Calculated properties

1. gaseous SnMe3(OAc), name: (acetato)trimethyltin: G0W0@ωB97X-D3(BJ)//ωB97X-D3(BJ) binding energy of the occupied level numbered 1 from the HOMO, degenerate sets counted once 10.1 eV
2. gaseous Ta(O)H2, name: dihydridooxotantalum: G0W0@ωB97X-D3(BJ)//ωB97X-D3(BJ) (remark: not checked against measurements) binding energy of the occupied level numbered 1 from the HOMO, degenerate sets counted once 8.4 eV, binding energy of the occupied level numbered 2 from the HOMO, degenerate sets counted once 11.2 eV, binding energy of the occupied level numbered 3 from the HOMO, degenerate sets counted once 12.3 eV, binding energy of the occupied level numbered 4 from the HOMO, degenerate sets counted once 12.4 eV, binding energy of the occupied level numbered 5 from the HOMO, degenerate sets counted once 12.7 eV, binding energy of the occupied level numbered 6 from the HOMO, degenerate sets counted once 12.8 eV
3. gaseous MoF, name: molybdenum monofluoride: G0W0@ωB97X-D3(BJ)//ωB97X-D3(BJ) (remark: not checked against measurements) binding energy of the occupied level numbered 1 from the HOMO, degenerate sets counted once 8.0 eV, binding energy of the occupied level numbered 2 from the HOMO, degenerate sets counted once 8.6 eV, binding energy of the occupied level numbered 3 from the HOMO, degenerate sets counted once 9.2 eV, binding energy of the occupied level numbered 4 from the HOMO, degenerate sets counted once 13.2 eV, binding energy of the occupied level numbered 5 from the HOMO, degenerate sets counted once 13.9 eV, binding energy of the occupied level numbered 6 from the HOMO, degenerate sets counted once 14.2 eV
4. gaseous Al(vinyl)2, name: divinylaluminium: G0W0@ωB97X-D3(BJ)//ωB97X-D3(BJ) (remark: not checked against measurements) binding energy of the occupied level numbered 1 from the HOMO, degenerate sets counted once 7.6 eV, binding energy of the occupied level numbered 2 from the HOMO, degenerate sets counted once 10.1 eV, binding energy of the occupied level numbered 3 from the HOMO, degenerate sets counted once 10.2 eV, binding energy of the occupied level numbered 4 from the HOMO, degenerate sets counted once 10.4 eV, binding energy of the occupied level numbered 5 from the HOMO, degenerate sets counted once 10.5 eV, binding energy of the occupied level numbered 6 from the HOMO, degenerate sets counted once 12.0 eV